At the HSE06 level, LiSi3P3 in Pbam shows a computed smallest direct band-gap energy Eg,dir of 2.21 eV.

According to AFQMC on cohesion (against r2SCAN), scheelite-type SrWO4 has an AFQMC correction to the cohesive energy of 0.00 eV per atom.